{"compound": "ordered Cs0.5Rb0.5I4", "space_group": "Pc", "system": "biaxially strained by +1% in the (001) plane", "method": "GGA-PBE", "energy difference ΔE with respect to the unstrained lattice [meV/atom]": 0.230, "mean biaxial stress (tension positive) [GPa]": 0.081}
{"compound": "Mg2CdHg3O6", "space_group": "R3", "method": "GGA-PBEsol", "atomic volume [A^3/atom]": 15}